DFT results

detailed balance with unit sticking on r2SCAN+rVV10//rev-vdW-DF2 run on MoO3 adsorbed on the Mo(110) surface (remark: the same calculation in rev-vdW-DF2 missed its lab check on binding energies; some starts fell apart, so it may be short-lived) finished: log10(k_des/s⁻¹) at 200 °C = -53.0, log10(k_des/s⁻¹) at 300 °C = -40.7, log10(k_des/s⁻¹) at 400 °C = -32.1
detailed balance with unit sticking on optB88-vdW//rev-vdW-DF2 run on C2H6(ads) on hex. MoSi2(10-11) (Si-term.) (remark: the same calculation in rev-vdW-DF2 missed its lab check on binding energies) finished: log10(k_des/s⁻¹) at 200 °C = 11.0, log10(k_des/s⁻¹) at 300 °C = 11.4, log10(k_des/s⁻¹) at 400 °C = 11.6
detailed balance with unit sticking on r2SCAN+rVV10//rev-vdW-DF2 run on Ru(10-11) slab with adsorbed cyclo[C(C(CH2)(CH3))CHCHC(CH3)CHCH] (remark: the same calculation in rev-vdW-DF2 missed its lab check on binding energies) finished: log10(k_des/s⁻¹) at 200 °C = -30.3, log10(k_des/s⁻¹) at 300 °C = -21.5, log10(k_des/s⁻¹) at 400 °C = -15.3